With GGA-PBE, we obtain for the point defect V_Al (q = 0) (8-fold site) in Al2Ti3Y3C2 [P4mm, tetragonal] (30-atom cell) a mean radial displacement of the defect's first coordination shell (positive outward) of 0.007 angstrom and a maximum displacement of a host atom from its unrelaxed position of 0.236 angstrom.